Benchmark for Dy5S7 (C2/m)

### Density
| source | value | notes |
|---|---|---|
| r2SCAN | 6.32 g/cm³ | calculated |
| r²SCAN+rVV10 | 6.4 g/cm³ | calculated |
| lab | 6.35 g/cm³ | - |